AuAl2 (space group Fm-3m) was studied in RPBE on rescaled r²SCAN geometries, where its Fermi-level density of states D(E_F) of the bulk crystal equals 0.309 states/(eV atom).